Computed values

| compound | symmetry | system | method | remark | result |
|---|---|---|---|---|---|
| bare amorphous InGaZnO4 | - | F atom (bonded to Si, and to Ga of the surface) of intact adsorbed SiF4, coverage 0.86 per nm² | HSE06 ΔSCF on r2SCAN+rVV10 geometries | not checked against measurements; one small patch, and a learned potential made the glass | F 1s binding energy minus that of F bonded to Si in gaseous SiF₄ -3.05 eV |
| bare Ru(0001) surface | - | C atom (in C6H18HfN3; bonded to 3 H and N; C-N 1.45 Å; one of 5 alike) of the adsorbed product of the step Hf(NMe2)4 → Hf(NMe2)3* + NMe2*, coverage 0.99 per nm² | PBEsol ΔSCF on r2SCAN+rVV10 geometries | not checked against measurements; the product may have lower forms; the hole is probably overscreened in this small cell; a charge-transfer final state, so the main line may lie higher | work-function-corrected C 1s BE shift (adsorbate-free surface Φ added) relative to C bonded to 3 H and N in gas-phase TDMAHf 0.49 eV |
| gaseous FeBr2(CO)2⁻ | - | quartet, anion of: dibromodicarbonyliron | B2GP-PLYP-D3(BJ)//ωB97X-D3(BJ) | spin-contaminated | relative electronic energy of the doublet state (quartet = 0) 0.33 eV |
| elementary step CH₂CH(ad) → CH₂(ad) + CH(ad) on TiSi(210) terminated by Si atoms (axis order b < c < a) | - | - | rev-vdW-DF2 | not checked against measurements | reaction energy relative to isolated adsorbed species, without coadsorbate interactions 0.16 eV |
| amorphous oxide with a metal composition of In:Ga:Zn = 3:1:2 | - | O atom (bonded to 2 In and 1 Zn; 2.10 Å from the defect) at interstitial H (charge +1; as a hydroxyl; nearest metals Zn at 2.2 Å, Ga at 2.5 Å, In at 2.6 Å, In at 2.9 Å and In at 2.9 Å) | LAK on r2SCAN geometries | such values missed their lab check; a learned potential made the glass | ¹⁷O QCC (C_Q) 3.76 MHz |
| the reaction cyclo[CH(SiCl3)CHCHCHCH]* → cyclo[CH(SiCl2)CHCHCHCH]* + Cl* on Sc/Si-terminated ScSi(010) (axes c < a < b) | - | - | harmonic transition-state theory on optB88-vdW//rev-vdW-DF2 | the same calculation in rev-vdW-DF2 missed its lab check on barriers; the program warned about an electronic state | log10 of the reverse rate constant in s⁻¹ at 300 °C, per site at unit coverages -11.4 |
| wurtzite gallium nitride | - | Ce incorporated on the Ga sublattice (CeGa) | DD-RSH-CAM | not checked against measurements | highest thermodynamically stable charge state 1 e; lowest value of q among the stable charge states 0.00 e |
| gaseous MoO2Cl2(NHMe2) | - | name: dichloro(dimethylamine)dioxomolybdenum | ωB97X-D3(BJ) | - | ZPE correction 2.910 eV |
| Ir(111) slab with a p(2×2) array of O adatoms in threefold fcc positions (¼ monolayer) | - | O atom (bonded to H, and to Ir of the surface) of intact adsorbed OH, coverage 0.98 per nm² | r2SCAN on r2SCAN+rVV10 geometries | - | initial-state Bader charge of O (no core hole) -1.00 e; Bader atomic charge q(O) in the core-hole final state, hole charge counted -0.73 e; number of electrons gained by the adsorbate on core-hole formation from Bader analysis, which overestimates the charge transfer 0.55 |
| A-lanthanum oxide | - | H–vacancy complex (Hᵢ–V_{O}), charge -2, spin 3/2, on the O site with 4 La at a mean 2.39 Å, about C3v symmetry, nucleus: O with 4 La at 2.33 to 2.43 Å, 4.65 Å from the atom with the most spin, mean of 6 alike | r2SCAN on HSE06 geometries | the ground state is unsure; in a test radical the isotropic part was over 25% off the all-electron value | ¹⁷O hyperfine coupling (Axx + Ayy + Azz)/3 -0.97 MHz; anisotropic part b of the ¹⁷O hyperfine interaction (A∥ = a_iso + 2b) -0.63 MHz |
| an extra Al atom in fluorosilicate glass (SiOF) with 7% F | - | charge 0, mean over cells' lowest sites | DD-PBE0 on r2SCAN geometries | not checked against measurements; the glass is a bond-switching model | solution energy (atomic Al reference) -1.11 eV |
| alpha-alumina | R3̄c | vacancy–vacancy complex (VO–VO), charge -1, spin 1/2, about Ci symmetry, nucleus: Al with 5 O at 1.88 to 2.01 Å, 2.82 Å from the atom with the most spin, mean of 2 alike | PBEsol on HSE06 geometries | - | quadrupole coupling constant CQ(²⁷Al) -4.95 MHz; ∫(ρ↑ − ρ↓) dV over the atom's Voronoi cell 0.138 electrons |